Calculated properties

* a single Bi adatom on bare WC(0001), ending in W: r2SCAN+rVV10 closest W separation at the diffusion saddle point (lowest-barrier hop) 2.69 Å, transition-state height above the clean surface's topmost atom, for the lowest-barrier hop 2.35 Å, Bader charge at the transition state of the lowest-barrier hop -0.20 e, absolute value of the Hirshfeld-projected spin moment on the adatom, easiest-hop TS 0.00 Bohr magnetons